compound & space group & system & functional & remark & result \\
\hline
diamond cubic Si & Fd-3m, #227 & substitutional tellurium, charge +1, spin 1/2, about Td symmetry, nucleus: Si with 3 Si at 2.34 Å and 1 Te at 2.65 Å, with the most spin, mean of 4 alike & DD-PBE0 on HSE06 geometries & probably depends on the cell's size; sensitive to the k-mesh & integrated spin magnetization in the atom's Voronoi volume 0.083 electrons \\
4H-SiC & - & substitutional manganese on the silicon site, 4H polytype, charge 0, spin 3/2, on the hexagonal site of Si, about C3v symmetry, nucleus: Si with 4 C at 1.87 to 1.89 Å, 3.12 Å from the atom with the most spin, mean of 3 alike & hybrid DFT (HSE06) & may be spin-contaminated & integrated spin magnetization in the atom's Voronoi volume 0.021 electrons; atomic s spin population ρs (PAW sphere) 0.005 electrons; PAW-sphere p spin population of the atom 0.009 electrons; integrated d spin density inside the atomic PAW sphere 0.001 electrons \\